Computed values

r2SCAN+rVV10 predicts that an N atom (in C8H26N4Zr; bonded to 2 C and Zr; one of 2 alike) of reacted Zr(NMe2)4 (turned into C8H26N4Zr (with H2 from the slab, on O)) on hydroxylated m-HfO2(-111) with 2.3 terminal OH, 2.3 bridging OH and 2.3 H2O per nm² (coverage 0.76 per nm²) (remark: other products may be lower) has a shortest bond length N-C of 1.44 Å, a longest bond length N-C of 1.45 Å, a bond length N-Zr of 2.03 Å and a height above the adsorbate-free surface's top heavy atom of 2.8 Å.